DFT results

With r²SCAN, we obtain for monoclinic Mg4Pd2Au3 (space group C2/m, #12) a density of electronic states at ε_F of 0.25 per eV per atom.

With r²SCAN, we obtain for tetragonal Sr2Au3SnGe4 (space group P-4m2, #115) a density of electronic states at ε_F of 0.31 per eV per atom.

With r²SCAN, we obtain for orthorhombic La3Mg2In3 (space group Immm, #71) a density of electronic states at ε_F of 0.52 per eV per atom.

With r2SCAN+rVV10, we obtain for tetragonal ordered SnTe0.8Se0.2 (space group I4/mmm, #139) a density of electronic states at ε_F of 0.022 per eV per atom.

With r²SCAN, we obtain for tetragonal Ti4CuZn (space group P4/mmm, #123) a density of electronic states at ε_F of 0.70 per eV per atom.

Calculations on orthorhombic Ba2Au3Ga5 (space group Ibam, #72) with r²SCAN yield a density of electronic states at ε_F of 0.45 per eV per atom.

With r²SCAN, we obtain for orthorhombic MgNiGe2 (space group Cmcm, #63) a density of electronic states at ε_F of 0.31 per eV per atom.

With r²SCAN, we obtain for monoclinic InZr5S8 (space group Cm, #8) a density of electronic states at ε_F of 0.51 per eV per atom.

With r²SCAN, we obtain for monoclinic Ca2FeGe2 (space group C2/m, #12) a density of electronic states at ε_F of 0.16 per eV per atom.

With r²SCAN, we obtain for tetragonal Fe2Pt3Au (space group P4/mmm, #123) a density of electronic states at ε_F of 0.66 per eV per atom.

Calculations on tetragonal Mg2AgGa2 (space group P4/mbm, #127) with r²SCAN yield a density of electronic states at ε_F of 0.30 per eV per atom.

With r²SCAN, we obtain for Ni7Sn8 (space group P2/m) a density of electronic states at ε_F of 0.35 per eV per atom.

With r²SCAN, we obtain for tetragonal MnPt12Cu3 (space group P4/mmm, #123) a density of electronic states at ε_F of 0.78 per eV per atom.

With r²SCAN, we obtain for orthorhombic MgPd6Pt5 (space group Cmmm, #65) a density of electronic states at ε_F of 1.22 per eV per atom.

Calculations on monoclinic Po2Se3 (space group C2/m, #12) with r2SCAN+rVV10 yield a density of electronic states at ε_F of 0.30 per eV per atom.

With r²SCAN, we obtain for orthorhombic Ca5YAu6 (space group Immm, #71) a density of electronic states at ε_F of 0.60 per eV per atom.